Relaxed structures from a DFT study of the reaction Si2H6* → SiH3SiH2* + H* on Mo(110) precovered with 7.1 F per nm²

They can include metastable forms and reference structures, such as a clean host or a free molecule. Learned potentials proposed many of the starting structures, and made any amorphous part.

A slab (F8Mo64), relaxed in rev-vdW-DF2 with the first 32 atoms held:
72
Lattice="10.9074 0 0 -3.6358 10.2836 0 0 0 22.5" pbc="T T F"
Mo 0 0 6
Mo 2.727 0 6
Mo 5.454 0 6
Mo 8.181 0 6
Mo -0.909 2.571 6
Mo 1.818 2.571 6
Mo 4.545 2.571 6
Mo 7.272 2.571 6
Mo -1.818 5.142 6
Mo 0.909 5.142 6
Mo 3.636 5.142 6
Mo 6.363 5.142 6
Mo -2.727 7.713 6
Mo 0 7.713 6
Mo 2.727 7.713 6
Mo 5.454 7.713 6
Mo 0.909 1.285 8.226
Mo 3.636 1.285 8.226
Mo 6.363 1.285 8.226
Mo 9.089 1.285 8.226
Mo 0 3.856 8.226
Mo 2.727 3.856 8.226
Mo 5.454 3.856 8.226
Mo 8.181 3.856 8.226
Mo -0.909 6.427 8.226
Mo 1.818 6.427 8.226
Mo 4.545 6.427 8.226
Mo 7.272 6.427 8.226
Mo -1.818 8.998 8.226
Mo 0.909 8.998 8.226
Mo 3.636 8.998 8.226
Mo 6.363 8.998 8.226
Mo 5.434 0.006 10.427
Mo -1.809 5.14 10.43
Mo 3.657 5.124 10.443
Mo 6.387 5.144 10.44
Mo -0.006 7.703 10.443
Mo 2.729 7.709 10.423
Mo 5.461 7.712 10.434
Mo 8.173 0.026 10.454
Mo -0.903 2.563 10.475
Mo 1.84 2.554 10.51
Mo 7.251 2.595 10.522
Mo 0.93 5.112 10.456
Mo -2.725 7.708 10.485
Mo -0.926 10.264 10.452
Mo 7.27 10.275 10.513
Mo 4.556 2.568 10.552
Mo 4.571 6.446 12.539
Mo 0.924 8.896 12.539
Mo 3.621 8.977 12.539
Mo 9.048 1.275 12.64
Mo -0.064 3.888 12.606
Mo 8.26 3.909 12.641
Mo -0.796 6.39 12.586
Mo 1.878 6.385 12.578
Mo 7.365 6.476 12.564
Mo 3.647 1.132 12.651
Mo 6.35 1.118 12.728
Mo 0.923 1.267 12.669
Mo 2.779 3.932 12.725
Mo -1.694 8.925 12.676
Mo 6.248 9.005 12.662
Mo 5.43 4.088 12.753
F 10.312 0.426 14.119
F 1.197 3.084 14.112
F 7.571 8.112 14.091
F 2.143 0.375 14.165
F 4.969 1.301 14.278
F 7.738 1.456 14.276
F 6.916 3.967 14.254
F 4.06 3.799 14.362
